r2SCAN meta-GGA run on wurtzite gallium nitride (space group P63mc, #186), N_i–N_i complex, charge +1, C1 symmetry, local vibrational mode: the 4th highest of 7 (remark: may lie within the host's longitudinal optical band) finished: harmonic wavenumber = 784 cm-1, harmonic wavenumber (¹⁵N in place of ¹⁴N at both of the defect's N) = 779 cm-1, harmonic wavenumber (¹⁵N in place of ¹⁴N at an N 1.40 Å from the defect's N) = 770 cm-1